Calculated properties

| crystal | symmetry | method | remark | result |
|---|---|---|---|---|
| Zn₁₆Mg₇SrN₁₆ | P3̄m1 | r2SCANh | - | formation energy -0.32 eV per atom |
| Al₂Zn₂Cu₆HfSi₂(1 0 1) surface | Immm | DFT-r2SCAN | - | adsorption energy of whole NH3 in r2SCAN -1.27 eV |
| Zn₃ReHf₄(0 1 0) surface | Pmmm | DFT-PBEsol | - | surface energy 1.96 J/m² |
| Al₇ZnRu₅(1 0 1) surface | P1̄ | DFT-r2SCAN | - | work function 4.29 eV |
| HfMnO₃ | R3c | r2SCAN+U | - | volume 12.1 Å³ per atom |
| Sc₁₅K₇S₁₈ | P31m | r2SCAN+rVV10 | the magnetic order is undecided | largest atomic moment 0.12 μB; magnetisation 0.00 T; size of the spin polarisation at Fermi level 2 % |
| MgSc₂C | P6₃/mmc | DFT-r2SCAN | - | magnetic moment 0.00 μB per atom |
| Co₂NaSi₄ | R3̄m | DFT-r2SCAN | - | magnetic moment 0.00 μB per atom |
| KGaTe2 | I4/mcm | r2SCAN+rVV10 | - | magnetic moment 0.00 μB per atom |
| LuBaHO₂ | P3₂21 | r2SCAN+U ΔSCF, scaled to measurement | - | estimated energy of Ce³⁺'s lowest 4f-5d absorption 2.39 eV |
| Ti₃Sb(1 0 1) surface | Cmme | DFT-r2SCAN | - | work function 3.90 eV |
| GaFePt₂ | P2₁ | DFT-r2SCAN | - | density 14.61 g/cm³; energy above competing phases 82 meV/atom; cohesive energy 5.16 eV/atom; states at Fermi level 0.18 per eV per atom |
| AlGa₂Hf(1 1 2) surface | I4/mmm | DFT-r2SCAN | - | surface energy 1.38 J/m² |
| V₄HfO₆ | Pnma | r2SCAN+U, without spin-orbit coupling, averaged at 300 K, over all directions | - | mean hole mass 8.13 mₑ |
| Lu₄Ba₃O₉(022̄7) surface | R3 | DFT-r2SCAN | - | surface energy 1.08 J/m² |
| Ga₂Ba₃C₁₂ | P6̄m2 | r2SCAN+rVV10 | - | magnetic moment 0.00 μB per atom |